First-principles data

HSE06 predicts that Zn₂CaCs₂Se₃S (space group Cm, monoclinic) has an elastic Debye temperature of 203.5 K.
r2SCAN gives the titanium rhodium silicide TiRhSi (space group Pnma, orthorhombic) an elastic Debye temperature of 518.5 K.
rigid-ion Morse (force field) predicts that Zn2ZrSn3O10 (space group Cm) has an elastic Debye temperature of 489.8 K.
PBEsol gives ordered In₀.₁₂₅Ga₀.₈₇₅ (space group I4/mmm, tetragonal) an elastic Debye temperature of 161.0 K.
PBEsol gives the lanthanum yttrium indium selenide LaY₂In₃Se₆ (space group C2/m, monoclinic) an elastic Debye temperature of 220.6 K and a hole mass (harmonic mean over directions) of 0.223 m_e.
PBEsol gives the sodium lithium beryllium arsenide NaLiBe₂As₂ (space group P-3m1, trigonal) an elastic Debye temperature of 429.6 K.
PET-OMAD-S (machine-learned potential) predicts that LaNa₂SbS₄ (space group P2/m, monoclinic) has an elastic Debye temperature of 259.5 K.
SevenNet-0 (machine-learned potential) predicts that intermetallic Ta₂TiNb₁₂ (space group I4/m, tetragonal) has an elastic Debye temperature of 116.4 K.